First-principles data

compound  symmetry  system  method  remark  result
GaBAs<sub>2</sub>  #42  neutral antisite Ga on the B sublattice (site 1 of 2), 32-atom cell, from the pure elements  SCAN  doubtful: it includes the strain energy of another functional's geometry  defect formation energy -0.56 eV
Zr2Ta3Ir  P63/mmc  (10-10) surface, 4.8 Å film  DFT-HSE06  -  work function 3.75 eV
Zr<sub>2</sub>Pd<sub>9</sub>Zn  #123  substitutional Sc impurity at the Zr site, 1 in 4  PET-OMAD-S (machine-learned potential)  -  substitution energy E<sub>sub</sub> 0.08 eV
Mg<sub>3</sub>HgS<sub>4</sub>  #31  substitutional Ag impurity at the Mg site (site 2 of 2), 1 in 12  HISS  -  computed maximum gap around the Fermi energy 2.422 eV; computed electronic gap between occupied and empty levels 0.863 eV; total spin magnetic moment of the cell 1 μ_B; largest single-site spin moment (m<sub>max</sub>) 0.263 μ_B
Ag<sub>12</sub>InAu<sub>3</sub>  #229  -  DFT-PBEsol  -  atomic volume 16.9 A^3/atom
LaCoN<sub>3</sub>  #12  neutral Co monovacancy, 30-atom cell  DFT-r2SCAN  -  average outward breathing displacement of the defect's nearest neighbours 0.078 Å; maximum host-atom displacement Δr<sub>max</sub> 0.633 Å
Y8C3Se4O  R-3m  neutral Se interstitial, 32-atom cell  DFT-r2SCAN  -  maximum host-atom displacement Δr<sub>max</sub> 2.264 Å
PtN<sub>2</sub>  #205  substitutional Ir impurity at the Pt site, 1 in 8  DFT-r2SCAN  -  lattice parameter a 4.833 Å; ⟨d<sub>NN</sub>⟩ (dopant site, 6-fold coordination) 2.069 Å; relative change in volume per atom 0.282 %
Co<sub>8</sub>ZnCdSi<sub>6</sub>  #146  -  DFT-PBEsol  -  atomic volume 11.3 A^3/atom
AgHg<sub>2</sub>InTe<sub>4</sub>  #121  substitutional Li impurity at the Hg site, 1 in 8  mBEEF  doubtful: it includes the strain energy of another functional's geometry  substitution energy E<sub>sub</sub> -1.05 eV
CsPbI<sub>2</sub>Br  #36  -  DFT-PBEsol  -  θ<sub>D</sub> from elastic constants 107.4 K
Mo<sub>2</sub>Co<sub>3</sub>Rh<sub>3</sub>  #6  -  DFT-PBEsol  -  density of states within about 0.4 eV of the Fermi energy 0.854 states/eV per atom; spin polarisation in the vicinity of the Fermi level -0.27 %; largest single-site spin moment (m<sub>max</sub>) 0.645 μ_B; ΔH<sub>mix</sub> relative to MoCo<sub>3</sub> (P63/mmc) and MoRh<sub>3</sub> (P63/mmc) 33.81 meV atom⁻¹